The point defect Er_Sr in cubic perovskite SrSiO3 (25% Er-doped) was studied in optB88-vdW+U (remark: doubtful), where its net μ_spin per cell equals 2.583 μB and its largest single-site spin moment (m_max) equals 2.550 μB.
Within r2SCAN, the point defect Sn_Al in monoclinic Al2Na2SSe3 (C2, no. 5) (sublattice concentration 1/8) is found to have a net μ_spin per cell of 1 μB and a largest single-site spin moment (m_max) of 0.190 μB.
Within rSCAN, the point defect N_O (4-fold site) in trigonal Zn2SiO4 (P-3m1, no. 164) (12.5% N-doped) is found to have a net μ_spin per cell of 1 μB and a largest single-site spin moment (m_max) of 0.418 μB.
The point defect Cr_Y in B1 YN (sublattice concentration 1/16) was studied in PBEsol (remark: doubtful: the moment doesn't fit the electron count, so bands are partly filled on this k-mesh), where its net μ_spin per cell equals 2.797 μB and its largest single-site spin moment (m_max) equals 2.398 μB.
A neutral C vacancy (site 2 of 3) in SnSi5C6 (P-4m2) (48-atom cell) was studied in MS0 (remark: doubtful), where its net μ_spin per cell equals 0.250 μB and its largest single-site spin moment (m_max) equals 0.026 μB.
Within r²SCAN+D3(BJ)-ATM, the point defect V_Se^0 (5-fold site) in monoclinic La2CaSe4 (P2/m, no. 10) (28-site supercell) (remark: doubtful: the moment doesn't fit the electron count, so bands are partly filled on this k-mesh) is found to have a net μ_spin per cell of 1.687 μB and a largest single-site spin moment (m_max) of 0.156 μB.
The point defect C_N (next to 2 Ga and 2 In) in orthorhombic ordered In0.2Ga0.8N (Imm2, no. 44) (sublattice concentration 1/15) was studied in r2SCAN, where its net μ_spin per cell equals 1 μB and its largest single-site spin moment (m_max) equals 0.420 μB.
The point defect Pb_Ag in rhombohedral AgCaSeCl (R-3m, no. 166) (sublattice concentration 1/8) was studied in rVV10 (remark: doubtful: the moment doesn't fit the electron count, so bands are partly filled on this k-mesh), where its net μ_spin per cell equals 0.678 μB and its largest single-site spin moment (m_max) equals 0.049 μB.
Within PBEsol, the point defect V_Al^0 (next to 1 As and 3 Sb) in trigonal Al2In2AsSb3 (P3m1, no. 156) (32-site supercell) (remark: doubtful: the moment doesn't fit the electron count, so bands are partly filled on this k-mesh) is found to have a net μ_spin per cell of 0.509 μB and a largest single-site spin moment (m_max) of 0.059 μB.
Ca substituting for Na in NaLa2RuO6 (P21/c) (1 in 4) was studied in AM05 (remark: not the ground state), where its net μ_spin per cell equals 11 μB and its largest single-site spin moment (m_max) equals 1.816 μB.
The point defect As_Ti in cubic perovskite TiSrO3 (sublattice concentration 1/8) was studied in r2SCAN (remark: doubtful), where its net μ_spin per cell equals 0.333 μB and its largest single-site spin moment (m_max) equals 0.062 μB.
The point defect S_O (next to 2 Ta) in tetragonal TaFeBa2O6 (P4/mmm, no. 123) (sublattice concentration 1/24) was studied in PBEsol (remark: not the ground state; doubtful), where its net μ_spin per cell equals 16.91 μB.
Within PBEsol, Cl substituting for S in CsGdS2 (P63/mmc) (1 in 16) (remark: doubtful) is found to have a net μ_spin per cell of 55.8 μB and a largest single-site spin moment (m_max) of 6.907 μB.
The point defect Sb_Mg in cubic MoMgBa2O6 (Fm-3m, no. 225) (sublattice concentration 1/4) was studied in mBJ, where its net μ_spin per cell equals 3 μB and its largest single-site spin moment (m_max) equals 0.872 μB.
Within GAM, the point defect N_O (next to 3 Lu) in hexagonal ScLuY2O6 (P-6m2, no. 187) (sublattice concentration 1/18) is found to have a net μ_spin per cell of 1.001 μB and a largest single-site spin moment (m_max) of 0.516 μB.
Within PBEsol, a neutral Al vacancy (site 5 of 5) in In2Al5P5As2 (R3m) (42-atom cell) (remark: doubtful: it relaxed to a cell whose proportions differ from the given one's by over 8%) is found to have a net μ_spin per cell of 1.375 μB and a largest single-site spin moment (m_max) of 0.158 μB.
Within PBEsol, Pr substituting for La in orthorhombic LaGaO3 (Pnma) (1 in 8) is found to have a net μ_spin per cell of 2 μB and a largest single-site spin moment (m_max) of 1.893 μB.
The point defect V_Na^0 in cubic CoCaNaH6 (F-43m, no. 216) (36-site supercell) was studied in N12, where its net μ_spin per cell equals 1 μB and its largest single-site spin moment (m_max) equals 0.266 μB.
Within TM, the point defect Fe_Si in β-Y2Si2O7 (C2/m, no. 12) (sublattice concentration 1/6) is found to have a net μ_spin per cell of 4 μB and a largest single-site spin moment (m_max) of 3.061 μB.
triclinic AlMnY3PS6 (P1, no. 1) (intermediate pair) was studied in PBEsol (remark: not the ground state), where its net μ_spin per cell equals 4 μB and its largest single-site spin moment (m_max) equals 1.900 μB.
Within r2SCAN, As substituting for Mo in α-MoO3 (Pnma) (12.5% As) is found to have a net μ_spin per cell of 1 μB and a largest single-site spin moment (m_max) of 0.737 μB.
Within r2SCAN, the point defect V_Mn^0 in monoclinic MnAg2MgO4 (P2/m, no. 10) (32-site supercell) (remark: doubtful: the moment doesn't fit the electron count, so bands are partly filled on this k-mesh) is found to have a net μ_spin per cell of 7.121 μB and a largest single-site spin moment (m_max) of 2.830 μB.
Within HSE12, the point defect Sr_Na^0 in orthorhombic Ru2SrNaO6 (Pmc21, no. 26) (40-site supercell) is found to have a net μ_spin per cell of 19 μB and a largest single-site spin moment (m_max) of 1.547 μB.
The point defect V_La^0 in monoclinic ZnLaF5 (C2/c, no. 15) (28-site supercell) was studied in r²SCAN+D3(BJ), where its net μ_spin per cell equals 3 μB and its largest single-site spin moment (m_max) equals 0.353 μB.